Computed values

Crystal & Space group & Case & Functional & Remark & Result \\
\hline
Sr2SnRuO6 & C2/m & - & r²SCAN & - & volume per atom 12.7 Å³/atom \\
monoclinic Ga$_8$P$_3$As$_3$Sb$_2$ & Pm, No. 6 & strained +1.8% in shear between [001] and [010] & PBE0@PBE & doubtful: a single step from semilocal orbitals may not be sound here & theoretical band gap E$_g$ 1.45 eV \\
monoclinic Sc$_4$InN$_5$ & C2/m, No. 12 & - & SevenNet-l3i5+D3(BJ) (machine-learned potential) & without LO-TO splitting & maximum zone-center phonon frequency (no LO-TO splitting) 623 cm⁻¹ \\
SnSb2O6 & R3 & +1.5% uniaxial strain along [11-20], other dimensions held & PBE+D3(BJ) & doubtful & orientationally averaged effective hole mass (harmonic average) 2.533 m_e \\